crystal & space group & system & functional & remark & result \\
\hline
a-InGaZnO₄ obtained at a quenching rate of 3 K ps⁻¹ & - & O atom (neighbours Ga at 2.00 Å (which has 5 O), Zn at 2.10 Å (4 O), In at 2.14 Å (5 O), In at 2.43 Å (6 O); 1.91 Å from the defect) at an O vacancy (charge +2; the missing O was bonded to 2 In and 2 Ga; nearest metals Ga at 2.0 Å, Ga at 2.3 Å, In at 2.5 Å, In at 2.5 Å and Ga at 3.0 Å) & HSE06 ΔSCF on r2SCAN geometries & not checked against measurements; a learned potential made the glass; without the cell's charged background, about 0.2 eV higher per unit of positive charge & core-level O 1s binding-energy shift (relative to its element's mean in the defect-free film) 0.31 eV \\
bare Ru(0001) versus amorphous HfO2 with 6.7 OH per nm² & - & initial uptake of (cyclopentadienyl)tris(dimethylamido)hafnium after the inhibitor 3-hexyne (100 Pa; a full layer wherever it stays), precursor at 10 Pa & transition-state theory on r2SCAN+rVV10 (no better than guessing on published processes) & this method missed its lab check on sticking probabilities; first steps on ideal surfaces, not a film's selectivity; one patch of a glass that a learned potential made; this approach missed its lab check on selectivity; uptake on Ru(0001) is rough & log10 of the uptake rate on Ru(0001) over that on HfO2 (150 °C) -21.4; log10 of the uptake rate on Ru(0001) over that on HfO2 (250 °C) -19.4; log10 of the uptake rate on Ru(0001) over that on HfO2 (350 °C) -18.0 \\
*RuCl₂(CO) → *RuCl(CO) + *Cl over Ru(0001) & - & - & harmonic transition-state theory on RPBE//rev-vdW-DF2 & the saddle is mainly another motion than the bond's breaking & log10 of the forward rate constant in s⁻¹ (200 °C) 11.9; log10 of the forward rate constant in s⁻¹ (300 °C) 12.0; log10 of the forward rate constant in s⁻¹ (400 °C) 12.1; log10 of the backward rate constant in s⁻¹ (300 °C, per site at unit coverages) 4.3 \\
α-quartz silica & P3₂21 & copper interstitial, net magnetization 1 μB (q = 0), 0 μB (q = -1), metastable geometry for q = -1 & HSE06 + one-dimensional multiphonon theory & one charge is never the lowest (negative U); such values missed their lab check badly, and real capture can be far faster & direct multiphonon capture cross-section at 300 K (electron capture at charge 0) 5.2e-14 cm²; direct multiphonon capture cross-section at 150 K (electron capture at charge 0) 5.8e-14 cm²; direct multiphonon capture cross-section at 450 K (electron capture at charge 0) 5e-14 cm²; direct multiphonon capture coefficient at 300 K (electron capture at charge 0) 8.7e-07 cm³/s; activation energy of the capture cross-section near 300 K (electron capture at charge 0) 0.00 eV \\
(111) SrTiO₃/CaHfO₃ perovskite SL & - & monoclinic Pc, 1:1 cation planes per period, zero-stress geometry & r2SCAN+rVV10 & not checked against measurements & effective coordination number of Ca 7.3; largest displacement of Ca from its ideal site 0.26 Å; mean bond length of Hf 2.069 Å; shortest bond of Hf 2.062 Å; effective coordination number of Hf 6; largest displacement of Hf from its ideal site 0.03 Å \\
isolated Cu⁰–Os⁰ atom pair & - & best candidate found for the electronic ground state & scalar-relativistic r2SCAN & - & highest occupied orbital energy (0.35 Å apart) -5.57 eV; highest occupied orbital energy (0.4 Å apart) -5.43 eV; highest occupied orbital energy (0.45 Å apart) -5.46 eV; highest occupied orbital energy (0.5 Å apart) -5.42 eV; highest occupied orbital energy (0.6 Å apart) -4.95 eV; highest occupied orbital energy (0.7 Å apart) -4.36 eV \\
Lu,Ta-codoped polar orthorhombic ZrO₂ (Pca2₁) with 12.5% Lu and 12.5% Ta on the cation sites & - & stress-free, single Zr₂₄Lu₄Ta₄O₆₄ special quasirandom structure, lowest-barrier path found without constraints for polarization reversal in 32 formula units & HSE06 on r2SCAN+rVV10 geometries & not checked against measurements & switching barrier 24.2 meV per formula unit \\
H-terminated Si(111) (initially one H per surface Si) with 7.8 H atoms per nm² replaced by Cl & - & recoil ejection of Cl from the surface, primary knock-on atom Cl in the topmost position, 1 Cl–Si bond to the slab, directed along the normal toward vacuum, 1.15 nm² cell, 0 K & r2SCAN & - & length of its Cl-Si bond to the surface (before the kick) 2.06 Å; Bader charge of the kicked Cl (before the kick) -0.73 e \\